Calculated properties

Calculations on the reaction NH3(g) + C2H5* → NH2* + C2H6(g) (exchange with a surface group; the molecule's H atom bonds to the surface group's C atom, and the rest of the molecule stays on the surface) at a surface In atom on otherwise H-terminated InN(0001) (H on three top atoms in four, a neighbouring In bears H, 1.30 nm² cell) with ωB97M-V//r²SCAN+rVV10 (remark: not checked against measurements) yield an adsorption energy prior to reaction, negative for binding of -1.65 eV, an overall reaction energy, from separated reactants to separated products of -0.70 eV and an energy change from separated reactants to products still adsorbed on the surface of -0.63 eV.

With r²SCAN+rVV10, we obtain for the reaction O(surface) + 2 HF(g) → 2 F(surface) + H2O(g) on fluorinated wurtzite-phase ZnO(10$\bar{1}$0) in a rearranged configuration carrying F, with O atoms replaced at an areal density of 2.2 nm⁻², each by 2 F (1.34 nm² cell) (remark: not checked against measurements; a rebuilt layer, which a real surface needn't reach) a mean ΔE$_{rxn}$ from zero up to this coverage of -1.16 eV.

With PBEsol on r²SCAN geometries, we obtain for Sb migration by the vacancy mechanism in Ti2N (P42/mnm) (on Ti's site, paired with a vacancy of Ti) (remark: not checked against measurements; activation energies built on it missed their lab check) a 3D migration barrier of 2.67 eV and a maximum saddle-point energy of the dopant-moving jumps, with the lowest dopant–vacancy pair as zero of 2.22 eV.

Calculations on an O atom (bonded to 3 Ga; 2.71 Å from the defect) at interstitial H (charge +1; as a hydroxyl; nearest metals Ga at 2.4 Å, Ga at 2.4 Å, Ga at 2.8 Å, Ga at 3.0 Å and Ga at 3.3 Å) in Ga$_2$O$_3$ with an amorphous structure with HSE06 on r²SCAN geometries (remark: such values missed their lab check; a learned potential made the glass) yield a ¹⁷O quadrupolar coupling constant C_Q of 5.11 MHz.